{"compound": "LaSiF₇", "space_group": "P2₁/c, No. 14", "method": "r2SCAN shifted to the HSE06 gap", "n_b(589 nm)": 1.42, "principal refractive index at 589 nm (axis nearly normal to the ab plane)": 1.43, "real part of the refractive index at 589 nm with the electric field 8° off the a axis": 1.44}
{"compound": "CdNpTiO6", "space_group": "P-31c", "method": "r2SCAN shifted to the HSE06 gap", "n_⊥c (λ = 589 nm)": 2.37, "refractive index n in the crystallographic c direction at λ = 589 nm": 2.08}
{"compound": "KOH·4H₂O", "space_group": "P2₁/c, No. 14", "method": "r2SCAN+rVV10 shifted to the HSE06 gap", "real part of the refractive index at 589 nm with the electric field 33° off the a axis": 1.45, "RI at 589 nm (42° from the c axis)": 1.47, "n_b(589 nm)": 1.47}
{"compound": "UBaSi₂O₈", "space_group": "Cmcm, No. 63", "method": "r2SCAN shifted to the HSE06 gap", "refractive index at 589 nm for light polarized along a": 1.72, "n_b(589 nm)": 1.81, "refractive index n in the crystallographic c direction at λ = 589 nm": 1.72}
{"compound": "AlPbSbO₆", "space_group": "P-31c, No. 163", "method": "r2SCAN shifted to the HSE06 gap", "n_⊥c (λ = 589 nm)": 2.24, "refractive index n in the crystallographic c direction at λ = 589 nm": 2.38}
{"compound": "C₆H₁₀MnN₈O", "space_group": "P-1, No. 2", "method": "r2SCAN+rVV10 shifted to the HSE06 gap", "RI at 589 nm (12° from the c axis)": 1.68, "refractive index at 589 nm in a direction 41° from the b axis": 1.88, "real part of the refractive index at 589 nm with the electric field 36° off the a axis": 2.05}
{"compound": "Am₂BeSi₂O₇", "space_group": "P-42₁m, No. 113", "method": "r2SCAN shifted to the HSE06 gap", "n_⊥c (λ = 589 nm)": 2.23, "refractive index n in the crystallographic c direction at λ = 589 nm": 2.05}
{"compound": "CeNBr", "space_group": "P4/nmm, No. 129", "method": "r2SCAN+rVV10 shifted to the HSE06 gap", "n_⊥c (λ = 589 nm)": 3.25, "refractive index n in the crystallographic c direction at λ = 589 nm": 2.92}
{"compound": "Al₂MnI₆Br₂", "space_group": "C2/m, No. 12", "method": "r2SCAN+U+rVV10 shifted to the HSE06 gap", "RI at 589 nm (19° from the c axis)": 2.00, "n_b(589 nm)": 2.03, "real part of the refractive index at 589 nm with the electric field 13° off the a axis": 2.07}
{"compound": "C22H12Cl2N2O", "space_group": "P-1", "method": "r2SCAN+rVV10 shifted to the HSE06 gap", "RI at 589 nm (42° from the c axis)": 1.70, "refractive index at 589 nm in a direction 36° from the b axis": 2.13, "real part of the refractive index at 589 nm with the electric field 23° off the a axis": 2.17}
{"compound": "K3Pu2SbTe6", "space_group": "C2/m", "method": "r2SCAN+rVV10 shifted to the HSE06 gap", "index of refraction at 589 nm for light polarized perpendicular to the ab-plane": 2.61, "refractive index at 589 nm for light polarized along a": 3.02, "n_b(589 nm)": 3.15}
{"compound": "Mn₂Y₃Sb₃O₁₄", "space_group": "R-3m, No. 166", "method": "r2SCAN+U shifted to the HSE06 gap", "n_⊥c (λ = 589 nm)": 1.98, "refractive index n in the crystallographic c direction at λ = 589 nm": 1.99}
{"compound": "AlBiCaO₄", "space_group": "Cmcm, No. 63", "method": "r2SCAN shifted to the HSE06 gap", "refractive index at 589 nm for light polarized along a": 2.12, "n_b(589 nm)": 2.19, "refractive index n in the crystallographic c direction at λ = 589 nm": 2.18}
{"compound": "PbZnKRb", "space_group": "Amm2, No. 38", "method": "r2SCAN shifted to the HSE06 gap", "refractive index at 589 nm for light polarized along a": 4.59, "n_b(589 nm)": 2.30, "refractive index n in the crystallographic c direction at λ = 589 nm": 4.77}
{"compound": "Rb₂U₃O₂₀I₄", "space_group": "P-1, No. 2", "method": "r2SCAN shifted to the HSE06 gap + SOC", "principal refractive index at 589 nm (axis nearly normal to the ab plane)": 1.84, "refractive index at 589 nm in a direction 28° from the b axis": 1.97, "real part of the refractive index at 589 nm with the electric field 30° off the a axis": 2.00}
{"compound": "C₂₄H₃₅I₂NO₅", "space_group": "P1, No. 1", "method": "r2SCAN+rVV10 shifted to the HSE06 gap", "refractive index at 589 nm in a direction 30° from the b axis": 1.63, "RI at 589 nm (23° from the c axis)": 1.69, "real part of the refractive index at 589 nm with the electric field 35° off the a axis": 1.81}